Calculated properties

We ran r2SCAN+rVV10 on calcium hexafluoroplumbate(IV) in R-3 and found that its formation enthalpy is -2.93 eV per atom.